Q: What does DFT (r2SCAN) give for a neutral Au vacancy (next to 6 Au and 8 Zn) in NiAu4Zn3 in P4/mmm (32-atom cell)?
A: The density of states within about 0.4 eV of the Fermi level is 0.435 states/eV per atom.

Task: estimate the HISS+SOC result for a (110)-oriented surface of LaYAgZn in P4mm, no. 99 (10.2 Å film).
Answer: calculated band gap 0.00 eV

Task: estimate the DFT (PBEsol) result for ScRu3Sn2 in P-3m1 (remark: without LO-TO splitting).
Answer: highest zone-center phonon frequency 257 cm-1

Q: What does hybrid DFT (HSE06) give for the (101) surface of Ruddlesden-Popper Sr3Fe2O6 in I4/mmm (7.5 Å film) (remark: not the ground state; doubtful: this k-mesh is coarse for a metal)?
A: The electron affinity is 2.51 eV.

Task: estimate the vdW-DF3-opt2 result for L12 TiPt3 in Pm-3m, no. 221.
Answer: density of states within about 0.4 eV of the Fermi level 0.792 states/eV per atom

Task: estimate the vdW-DF2 result for a (10-10)-oriented surface of Sr2Ag6Sn in P-3m1, no. 164 (10.3 Å film).
Answer: density of states within about 0.2 eV of the Fermi level 0.456 states/eV per atom

Task: estimate the DFT (r2SCAN) result for a (001)-oriented surface of NaCl-type NdP (8.7 Å film).
Answer: largest spin moment on one atom 3.055 μB

Q: What does DFT (PBEsol) give for a Cd-for-As substitution (CdAs) in Cu3AsS4 in P-43m, no. 215 (1 in 4)?
A: The substitution energy is -0.60 eV.

Q: What does DFT (PBEsol) give for an O-for-N substitution (ON) (next to 6 Ta) in ordered TaW0.5Mo0.5N2 in P3m1, no. 156 (1 in 16)?
A: The density of states within about 0.4 eV of the Fermi level is 0.305 states/eV per atom.

Q: What does SOGGA give for a (100)-oriented surface of YBiV2O8 in I-4m2, no. 119 (3.6 Å film)?
A: The electron affinity is 3.69 eV.

Task: estimate the rVV10 result for ordered Hf0.4Zr0.6Se2 in C2/m, no. 12.
Answer: lowest optical phonon at the zone centre (negative if imaginary) 43.74 cm⁻¹

Q: What does DFT (PBEsol) give for ScCr2Pd9 in P4/mmm (remark: not the ground state)?
A: The density of states within about 0.4 eV of the Fermi level is 1.046 states/eV per atom, the spin polarisation near the Fermi level is 42.65 % and the largest spin moment on one atom is 2.803 μB.

Q: What does DFT (r2SCAN) give for a (001)-oriented slab of GeO2 (about 10 Å thick, with Te for the outermost O)?
A: The electron affinity is 3.99 eV.

Task: estimate the DFT (r2SCAN) result for a neutral Zn monovacancy (VZn) in Ag2ZnGeTe4 in I-42m, no. 121 (32-atom cell).
Answer: density of states within about 0.4 eV of the Fermi level 0.379 states/eV per atom

Q: What does WC give for Cs3Au2I in C2/c, no. 15 (remark: doubtful: it includes the strain energy of another functional's geometry)?
A: The formation energy is -0.65 eV/atom.

Q: What does DFT (r2SCAN) give for a C-for-O substitution (CO) in IrO2 in P4_2/mnm, no. 136 (3.12% C)?
A: The density of states within about 0.4 eV of the Fermi level is 0.461 states/eV per atom.

Task: estimate the DFT (r2SCAN) result for a neutral Sb monovacancy (VSb) (5-fold site) in Sr2Rh4BiSb3 in C222, no. 21 (30-atom cell).
Answer: density of states within about 0.4 eV of the Fermi level 0.568 states/eV per atom

Q: What does hybrid DFT (HSE06) give for SrAuZn2Sn in I4mm?
A: The formation energy is -0.46 eV/atom.

Task: estimate the WC result for Nb5V3C3N5 in P3m1, no. 156.
Answer: density of states within about 0.4 eV of the Fermi level 0.520 states/eV per atom

Q: What does hybrid DFT (HSE06) give for the (100) surface of CdZn4S4Se in I-4m2 (3.9 Å film)?
A: The ionization energy is 6.54 eV.

Task: estimate the hybrid DFT (HSE06) result for an ultrathin sheet of ordered Hf0.6Ti0.4Se2.
Answer: calculated widest gap near the Fermi level 0.731 eV and calculated gap between filled and empty levels 0.731 eV

Q: What does hybrid DFT (HSE06) give for a (001)-oriented slab of ZrTaSi (about 7 Å thick (on the ordered crystal's own axes))?
A: The density of states within about 0.2 eV of the Fermi level is 0.508 states/eV per atom.

Q: What does DFT (PBEsol) give for Li substituting for Mg in MgAs2 in I4122 (1 in 16)?
A: The substitution energy is 0.89 eV.

Q: What does r²SCAN+SOC give for CaPt2Ga2 in P4/nmm, no. 129?
A: The density of states within about 0.4 eV of the Fermi level is 0.398 states/eV per atom.